formula, space group, functional, magnetic moment per atom [μB per atom]
spinel Rh2CuSe4, -, r2SCAN, 0.00
chalcopyrite AgAlSe2, I-42d, r2SCAN+rVV10, 0.00